Computed values

According to r2SCAN+rVV10, the reaction Si-C + HF → Si-F + H-C of one molecule with one Si-C bond in a-SiCN:H (39 at.% H, Si₃₆N₂₂C₂₈H₅₄) (at one 1.87 Å bond picked for a low transition state, with the attacked Si bonded to 4 C, and the leaving C to 1 H and 3 Si at angles of 85°, 104° and 123° to the bond, with the molecule beside it, before it reacts) (remark: the glass is a bond-switching model) has an atoms-in-molecules (AIM) charge on the Si undergoing attack of 2.68 e, a Bader charge on the leaving C atom of -2.08 e, a q_Bader(F of the molecule) of -0.81 e and a Bader effective charge of the H atom that undergoes transfer of 0.71 e.
According to r2SCAN+rVV10, the reaction Si-O + HCl → Si-Cl + H-O of one molecule with one Si-O bond in SiO₂ in the amorphous state (at one 1.62 Å bond picked as typical, with the attacked Si bonded to 4 O, and the leaving O to 2 Si at an angle of 142° to the bond, in the product) (remark: a learned potential made the glass) has an atoms-in-molecules (AIM) charge on the Si undergoing attack of 3.17 e, a Bader charge on the leaving O atom of -1.48 e, a q_Bader(Cl of the molecule) of -0.74 e and a Bader effective charge of the H atom that undergoes transfer of 0.66 e.